First-principles data

When BCl3 adsorbed on diamond(111), with one H on each top C atom (coverage 1.14 per nm², intact) is calculated with r²SCAN+rVV10, the deformation energy of the surface is 0.00 eV, the deformation energy of the adsorbate is 0.00 eV, the interaction energy of the deformed adsorbate and surface is -0.33 eV, the nonlocal dispersion term of the adsorption energy is -0.26 eV, the zero-point energy change on adsorption is 0.01 eV and the highest harmonic wavenumber of the adsorbate is 944 cm-1.

We ran HSE on an added N atom (bonded to 2 O at 1.21 to 1.26 Å and 1 Hf at 2.40 Å; 0.3 Å into the amorphous InGa3Zn2O8 from the interface) at an O vacancy with added N (charge +5; 0.3 Å into the amorphous InGa3Zn2O8 from the interface) in a stack of amorphous InGa3Zn2O8 with an amorphous HfO2 overlayer (remark: one small model of the interface; includes a wider rearrangement of the stack; atoms move off their sites) and found that its intrinsic-atomic-orbital (IAO) charge of N (ground state) is 0.34 e.